Formula  Symmetry  Case  Functional  Result
Si$_2$Sn$_3$  R$\bar{3}$m  -  TM  electronic density of states near the Fermi level (within about 0.2 eV) 0.057 states/eV per atom
AlGaMg$_4$Pd$_2$  P$\bar{6}$m2  -  GGA-PBEsol  electronic density of states near the Fermi level (within about 0.2 eV) 0.313 states/eV per atom; modulus of rigidity (Hill average) 43.36 GPa; E$_{VRH}$ 110.4 GPa; C11 155.2 GPa; C12 77.40 GPa; C13 41.93 GPa
Sr2PdCu  R3m  -3% biaxial strain in the (11-20) plane  GGA-PBEsol  electronic density of states near the Fermi level (within about 0.2 eV) 0.637 states/eV per atom; mean carrier speed at the Fermi energy 4.557 10⁵ m/s; energy difference ΔE with respect to the unstrained lattice 8.265 meV atom⁻¹; average of the two in-plane principal stresses (tension taken as positive) -1.466 GPa
Pt$_5$Tl  Cmmm  -  BLYP  electronic density of states near the Fermi level (within about 0.2 eV) 1.147 states/eV per atom
PtCu3  P63/mmc  -  vdW-DF2  electronic density of states near the Fermi level (within about 0.2 eV) 0.362 states/eV per atom; energy per atom referenced to the Pm$\bar{3}$m structure 17.18 meV atom⁻¹
AgCu  P$\bar{6}$m2  -  LDA  electronic density of states near the Fermi level (within about 0.2 eV) 0.298 states/eV per atom; mean carrier speed at the Fermi energy 11.24 10⁵ m/s; modulus of rigidity (Hill average) 44.68 GPa; E$_{VRH}$ 122.2 GPa; C11 212.8 GPa; C12 137.2 GPa
AlOs$_3$  Fm$\bar{3}$m  -  HSE06  electronic density of states near the Fermi level (within about 0.2 eV) 0.679 states/eV per atom; mean carrier speed at the Fermi energy 2.936 10⁵ m/s
GeRu  P6/mmm  with the lattice vectors of FeGe  r2SCAN+rVV10  electronic density of states near the Fermi level (within about 0.2 eV) 0.645 states/eV per atom; spin polarisation in the vicinity of the Fermi level -29.15 %; maximum local spin moment 0.897 μ_B